{"compound": "Cu2TaNbS6", "space_group": "Pmc21", "method": "r2SCAN0", "calculated band gap [eV]": 1.97}